{"formula": "Ia-3 phase of In2O3 in which silicon substitutes for 6.25% of the indium atoms (1.9×10²¹ dopants per cm³)", "case": "dopants: neutral and periodic, site neighbors: 6 O, lattice: undoped r2SCAN, site symmetry: -3, SOC: off", "xc": "HSE06 on r2SCAN geometries", "remark": "this method missed its lab check; another form is close in energy, and other methods may prefer it", "calculated bandgap shift upon doping, measured between the host-like band edges [eV]": -0.294}
{"formula": "Sn-substituted InAs (F-43m, In-site dopant fraction 6.25%, dopant concentration 1.1×10²¹ cm⁻³)", "case": "neutral dopant repeated periodically, cell clamped at the dopant-free r2SCAN+rVV10 lattice, SO coupling ignored", "xc": "r2SCAN", "remark": "the same calculation in HSE06 missed its lab check", "calculated bandgap shift upon doping, measured between the host-like band edges [eV]": -0.088}
{"formula": "Be-substituted InAs (F-43m, In-site dopant fraction 6.25%, dopant concentration 1.1×10²¹ cm⁻³)", "case": "neutral dopant repeated periodically, cell clamped at the dopant-free r2SCAN+rVV10 lattice, SO coupling ignored", "xc": "TASK on r2SCAN geometries", "remark": "the same calculation in HSE06 missed its lab check", "calculated bandgap shift upon doping, measured between the host-like band edges [eV]": 0.065}
{"formula": "W-doped InGaZnO4 (R3m, 11.1% of Zn sites substituted, 1.4×10²¹ cm⁻³)", "case": "Ga and Zn on separate crystal planes, periodically arranged neutral dopants, cell fixed to the undoped r2SCAN one, site point group m, spin-orbit interaction omitted", "xc": "HSE06 on r2SCAN geometries", "remark": "this method missed its lab check", "calculated bandgap shift upon doping, measured between the host-like band edges [eV]": -0.128}
{"formula": "Tl-substituted SiGe (F-43m, Si-site dopant fraction 6.25%, dopant concentration 1.5×10²¹ cm⁻³)", "case": "periodically doped ordered alloy, neutral impurities, r2SCAN cell parameters from before doping, excluding SOC", "xc": "r2SCAN", "remark": "the same calculation in HSE06 missed its lab check", "calculated bandgap shift upon doping, measured between the host-like band edges [eV]": -0.215}
{"formula": "Cl-doped 2H-WS2 (P63/mmc, 6.25% of S sites substituted, 2.3×10²¹ cm⁻³)", "case": "bulk layered host at its undoped r2SCAN+rVV10 lattice constants, regularly spaced neutral dopants, without spin-orbit effects", "xc": "LAK on r2SCAN+rVV10 geometries", "remark": "the same calculation in HSE06 missed its lab check; dopant states pin the Fermi level, so the carrier count is an estimate", "calculated bandgap shift upon doping, measured between the host-like band edges [eV]": -0.146}
{"formula": "Nb-substituted R3m InGaZnO4 (Zn-site fraction 6.25%, dopant density 7.7×10²⁰ cm⁻³)", "case": "crystalline, Ga and Zn in distinct layers, ordered neutral dopants, lattice constants fixed at pristine r2SCAN values, SOC neglected", "xc": "r2SCAN", "remark": "the same calculation in HSE06 missed its lab check; dopant states pin the Fermi level, so the carrier count is an estimate", "calculated bandgap shift upon doping, measured between the host-like band edges [eV]": 0.065}
{"formula": "N-substituted SiGe (F-43m, Ge-site dopant fraction 6.25%, dopant concentration 1.5×10²¹ cm⁻³)", "case": "ordered alloy host, periodically repeated neutral impurities of 3m point symmetry, r2SCAN lattice of the dopant-free host, spin-orbit coupling not included", "xc": "LAK on r2SCAN geometries", "remark": "not checked against measurements; another form is close in energy, and other methods may prefer it; other states lie between the host-like edges", "calculated bandgap shift upon doping, measured between the host-like band edges [eV]": -0.008}
{"formula": "SiC (polytype 3C, space group F-43m, dopant Bi, Si-site dopant occupancy 3.12%, concentration 1.5×10²¹ cm⁻³)", "case": "neutral dopants in a periodic supercell, undoped r2SCAN lattice parameters, without SOC", "xc": "LAK on r2SCAN geometries", "remark": "the same calculation in HSE06 missed its lab check", "calculated bandgap shift upon doping, measured between the host-like band edges [eV]": -0.029}
{"formula": "Si (Fd-3m) doped with 1.56 at.% substitutional Sb (7.7×10²⁰ cm⁻³)", "case": "neutral dopants in a periodic supercell, undoped r2SCAN lattice parameters, without SOC", "xc": "r2SCAN", "remark": "the same calculation in HSE06 missed its lab check", "calculated bandgap shift upon doping, measured between the host-like band edges [eV]": -0.019}
{"formula": "SiGe:Sn (F-43m, N_Sn = 8.7×10²⁰ cm⁻³, 3.7% of Ge sites)", "case": "periodically doped ordered alloy, neutral impurities, r2SCAN cell parameters from before doping, excluding SOC", "xc": "TASK on r2SCAN geometries", "remark": "the same calculation in HSE06 missed its lab check", "calculated bandgap shift upon doping, measured between the host-like band edges [eV]": -0.038}
{"formula": "In2O3 (Ia-3) with Ga on 6.25% of the In sites (1.9×10²¹ cm⁻³)", "case": "periodic array of neutral dopants, site beside 6 O, at the undoped r2SCAN lattice, site symmetry -3, no spin-orbit coupling", "xc": "LAK on r2SCAN geometries", "remark": "the same calculation in HSE06 missed its lab check; another form is close in energy, and other methods may prefer it", "calculated bandgap shift upon doping, measured between the host-like band edges [eV]": -0.056}
{"formula": "In2O3 (Ia-3) doped with hydrogen to 9.5×10²⁰ cm⁻³ (2.08% of the oxygen sites)", "case": "neutral dopants in a periodic supercell, undoped r2SCAN lattice parameters, without SOC", "xc": "TASK on r2SCAN geometries", "remark": "the same calculation in HSE06 missed its lab check", "calculated bandgap shift upon doping, measured between the host-like band edges [eV]": 0.153}
{"formula": "Si3Ge:In (P-4m2, [In] = 2.5×10²⁰ cm⁻³, 0.694% of Si sites)", "case": "ordered alloy, periodic array of neutral dopants, site beside 2 Si and 2 Ge, at the undoped r2SCAN lattice, site symmetry mm2, no spin-orbit coupling", "xc": "r2SCAN", "remark": "the same calculation in HSE06 missed its lab check; another form is close in energy, and other methods may prefer it", "calculated bandgap shift upon doping, measured between the host-like band edges [eV]": -0.079}
{"formula": "InP:Te (F-43m, N_Te = 7.3×10²⁰ cm⁻³, 3.7% of P sites)", "case": "neutral dopant repeated periodically, cell clamped at the dopant-free r2SCAN+rVV10 lattice, SO coupling ignored", "xc": "r2SCAN", "remark": "the same calculation in HSE06 missed its lab check", "calculated bandgap shift upon doping, measured between the host-like band edges [eV]": 0.017}
{"formula": "Si:Te (Fd-3m, 3.12 at.% substitutional, N_Te = 1.5×10²¹ cm⁻³)", "case": "neutral dopants in a periodic supercell, undoped r2SCAN lattice parameters, without SOC", "xc": "r2SCAN", "remark": "the same calculation in HSE06 missed its lab check", "calculated bandgap shift upon doping, measured between the host-like band edges [eV]": -0.130}